{"compound": "ZnSi2As2Te2", "space_group": "P-421m", "system": "wavelength: 193", "method": "HSE", "193 nm refractive index calculated with the HSE06 hybrid functional": 1.77, "double refraction at 193 nm calculated from HSE06 hybrid-functional bands": 0.014}
{"compound": "Bi₄CuGeIr₇Se₈Te₃", "space_group": "R3", "system": "temperature: 600, bands: hse06, carriers: electrons, doping: 19", "method": "strained cells' levels (r2SCAN, without spin-orbit coupling)", "electron deformation potential [eV]": 3.7}
{"compound": "O₄ScW", "space_group": "C2/m", "method": "r²SCAN", "ρ [g/cc]": 7.04, "signed distance to the hull of all other phases (positive above) [meV atom⁻¹]": 26, "cohesive energy per atom [eV atom⁻¹]": 6.80}
{"compound": "Cu₂GeTe₃", "space_group": "Pnma", "method": "r²SCAN", "magnetization M [μ_B/atom]": 0.00}
{"compound": "MnN", "space_group": "P63mc", "system": "(10-11) surface", "method": "r²SCAN", "remark": "perhaps lowered by a distortion", "surface energy σ [J/m^2]": 1.30}
{"compound": "CaO₆Pt₃", "space_group": "Immm", "method": "r²SCAN", "κ_ph,a (300 K, r2SCAN BTE) [W/m·K]": 9.51, "κ_ph(300 K) parallel to b from the Peierls–Boltzmann equation at the r²SCAN level [W/m·K]": 12.49, "c-axis κ_lat at 300 K from first-principles Boltzmann transport (r²SCAN) [W/m·K]": 11.04, "phonon mean free path at 50% cumulative lattice thermal conductivity at 300 K (BTE, r2SCAN) [nm]": 59.8, "average lattice thermal conductivity κ_L at 300 K without isotope scattering (Boltzmann transport equation, r2SCAN) [W/m·K]": 11.08, "τ_4ph⁻¹/τ_tot⁻¹ for heat-carrying modes (r2SCAN-BTE, T = 300 K) [%]": 9.0}
{"compound": "Al₇GeSc₃Zn", "space_group": "Pmmm", "method": "GGA-PBEsol", "ρ(300 K) for 8 nm × 8 nm wire [μΩ-cm]": 25.7}
{"compound": "B₄DyMn", "space_group": "Pbam", "system": "double counting: fixed, bands: r2scan, kelvin: 600", "method": "r2SCAN+DMFT at 600 K with a fixed double counting", "relative change in resistivity for a tenfold reduction in the assumed scattering rate [%]": 47}
{"compound": "Ga2Al5", "space_group": "C2/m", "method": "r²SCAN", "volume per atom [Å³ per atom]": 16.3}
{"compound": "AlLiMg₂Se₄", "space_group": "I4̄2m", "system": "temperature: 300", "method": "HSE", "HSE06 κ_ph(300 K) along the crystallographic c axis from the Peierls–Boltzmann equation [W/m·K]": 13.16}
{"compound": "Pt₂Re (011̄2) surface", "space_group": "P3̄m1", "method": "DFT-LDA", "WF [eV]": 5.32}
{"compound": "CrMnNbO₆", "space_group": "P312", "method": "r²SCAN", "ρ [g/cc]": 5.46, "signed distance to the hull of all other phases (positive above) [meV atom⁻¹]": 18, "cohesive energy per atom [eV atom⁻¹]": 5.82}
{"compound": "GeMg₂Se₄", "space_group": "I4̄2m", "method": "r2SCAN+rVV10", "ρ [g/cc]": 3.83, "signed distance to the hull of all other phases (positive above) [meV atom⁻¹]": 58, "cohesive energy per atom [eV atom⁻¹]": 3.58}
{"compound": "cubic perovskite BaO₃Pb", "method": "r²SCAN", "magnetization M [μ_B/atom]": 0.00}
{"compound": "InLiPdTi", "space_group": "F4̄3m", "method": "HSE", "calculated band gap E_g [eV]": 0.83}
{"compound": "Na4Au2O", "space_group": "P4/nmm", "system": "(101) surface", "method": "r²SCAN", "WF [eV]": 2.48}
{"compound": "KNiO2", "space_group": "Pbca", "method": "r2SCAN+U", "max. atomic moment [Bohr magnetons]": 1.81, "J_s [T]": 0.00, "ferromagnetic stabilization energy relative to the lowest competing magnetic order [meV per magnetic atom]": -187}
{"compound": "CrFeO₃", "space_group": "R3c", "method": "r2SCAN+U, at 300 K with vibrations", "r2SCAN+U volume at 300 K including vibrational effects [Å³ per atom]": 10.01}
{"compound": "GaN₂Zr₃", "space_group": "P6₃/mmc", "method": "r²SCAN", "ρ [g/cc]": 6.99, "signed distance to the hull of all other phases (positive above) [meV atom⁻¹]": 65, "cohesive energy per atom [eV atom⁻¹]": 6.39, "electronic density of states at the Fermi level N(E_F) [per eV per atom]": 0.46}
{"compound": "Ag₂AsLiS₃Te", "space_group": "Pmn2₁", "method": "at 0 K, r2SCAN", "largest component of the clamped Pockels tensor [pm/V]": 11.48, "largest product of refractive index cubed and clamped Pockels coefficient [pm/V]": 255.7, "best-direction ratio of clamped n³r to the dielectric constant along the field [pm/V]": 24.84}
{"compound": "CoGe₂NaO₆", "space_group": "P3̄1m", "method": "r²SCAN", "enthalpy of formation [eV atom⁻¹]": -1.76}
{"compound": "BaS₄Zn₃", "space_group": "I4̄2m", "method": "TASK", "calculated TASK lowest direct band gap minus fundamental band gap [eV]": 0.00}
{"compound": "Ag₃Au₂Fe₃", "space_group": "P4/mmm", "method": "r²SCAN", "enthalpy of formation [eV atom⁻¹]": 0.01}
{"compound": "Al₄Pt", "space_group": "Cmmm", "method": "r²SCAN", "ρ [g/cc]": 6.00, "signed distance to the hull of all other phases (positive above) [meV atom⁻¹]": 88, "cohesive energy per atom [eV atom⁻¹]": 4.51, "electronic density of states at the Fermi level N(E_F) [per eV per atom]": 0.29}